- a-InGaZnO (In:Ga:Zn = 1:1:4), Zn atom (bonded to 4 O; 3.86 Å from the defect) at an O vacancy (charge 0; the missing O was bonded to 4 Zn; nearest metals Zn at 1.7 Å, Zn at 1.8 Å, Zn at 2.0 Å, Zn at 2.1 Å and Zn at 2.8 Å): LAK on r2SCAN geometries (remark: such values missed their lab check; a learned potential made the glass) ⁶⁷Zn quadrupolar coupling constant C_Q 21.8 MHz
- Ru (P63/mmc), kink in the close-packed steps (A and B in turn) on the (0001) surface, unreconstructed, from the vicinal (-1 3 -2 18) surface with kinks 6.7 Å apart and terraces 8.4 Å wide, mean of the A and B steps, mean over the Ru atoms with 10 neighbours within 3.15 Å: PBEsol outward relaxation perpendicular to the vicinal surface relative to the bulk-terminated position 0.01 Å, mean signed deviation of bond lengths from their bulk values -0.3 %, ε_d − E_F (occupied states only) -2.87 eV
- a-Si3N4 surface bearing 4.3 NH2 groups and 4.3 NH groups per nm², 3-hexyne adsorbed, in-plane cell area 1.16 nm²: transition-state theory on optB88-vdW//r2SCAN+rVV10 (remark: not checked against measurements; one patch of a glass that a learned potential made; the slab has a lower form) activation energy for molecular desorption from the Arrhenius equation at 250 °C 0.79 eV, log10 of the rate constant for non-dissociative desorption in s⁻¹ at 150 °C 7.5, log10 of the rate constant for non-dissociative desorption in s⁻¹ at 250 °C 9.3, log10 of the rate constant for non-dissociative desorption in s⁻¹ at 350 °C 10.5, log10 of the rate constant for non-dissociative desorption in s⁻¹ at 450 °C 11.4
- InGaZnO4 (amorphous, quench rate = 270 K/ps), O atom (of a hydroxyl; neighbours Zn at 2.04 Å (which has 5 O), In at 2.22 Å (6 O); H at 0.972 Å; 0.97 Å from the defect) at interstitial H (charge +1; as a hydroxyl; nearest metals Zn at 2.5 Å, Ga at 2.6 Å, In at 2.6 Å, Zn at 2.9 Å and In at 3.1 Å): HSE06 ΔSCF on r2SCAN geometries (remark: a learned potential made the glass; without the cell's charged background, about 0.2 eV higher per unit of positive charge) O 1s core-level binding energy shift relative to the O average in the defect-free film 0.85 eV
- perovskite SrTiO3, (111) film at +1% biaxial strain, space group Cc, pseudocubic axes a ≤ b ≤ c, single domain at 0 K and fixed strain: LDA (remark: the same calculation in r2SCAN+rVV10 missed its lab check; a very soft mode makes the permittivity uncertain normal to the film; functionals disagree over twofold along one direction; functionals disagree on how polar it is; the cell is polar, so this may be a frozen ferroelectric's response; omits the quantum motion that keeps real SrTiO3 non-polar) directionally averaged static relative permittivity ε_r 910, out-of-plane static κ 1210, static relative permittivity along the a axis 1160, static permittivity ε_b 790, ε_c(0) 790
- β-Ga2O3, As-for-O substitution (As_O), O site, CN = 4 (Ga), d_avg = 2.01 Å, M = 0 μB (q = +5), 1 μB (q = +4): HISS (remark: it has rearranged away from the named sites; the same atoms are lower as another defect; one charge is never the lowest (negative U); an unsure charge correction; this method missed its lab check) (+5/+4) transition level above the valence band 3.08 eV, (+5/+4) transition level below the conduction band 2.31 eV
- amorphous In-Ga-Zn oxide (In:Ga:Zn = 1:3:2), O vacancy (charge +1; the missing O was bonded to 2 In and 2 Zn; nearest metals In at 2.0 Å, Zn at 2.1 Å, Zn at 2.3 Å, In at 2.8 Å and Zn at 3.2 Å): LAK on r2SCAN geometries (remark: not checked against measurements; a learned potential made the glass; this form is never the stable one in HSE06) square root of the second central moment of the full EPR spectrum due to In, Ga and H hyperfine interactions 372.2 mT, rms EPR linewidth ΔB_rms (whole pattern, In, Ga and H hyperfine structure, top-contributing nucleus left out) 6.9 mT, normalized participation ratio of the spin density (~170-atom cell) 0.040
- amorphous SiBCN with 8% H (modelled as Si28B24N54C8H10), one H2O molecule, at one cell's lowest site, centred 2.12 Å from the nearest atom of the undisturbed glass, closest contact O to Si 1.86 Å: PBE0-D3(BJ) on r2SCAN+rVV10 geometries (remark: not checked against measurements; the glass is a bond-switching model; for the intact gas, which may also react with the glass) gas insertion energy E_ins (w.r.t. the free gas, negative for binding) -0.95 eV